compound  space group  method  reflectivity for light of wavelength 450 nm [%]  reflectivity for light of wavelength 550 nm [%]  reflectivity for light of wavelength 633 nm [%]  reflectivity for light of wavelength 650 nm [%]
Au2Bi  Fd-3m  r²SCAN  57  52  52  53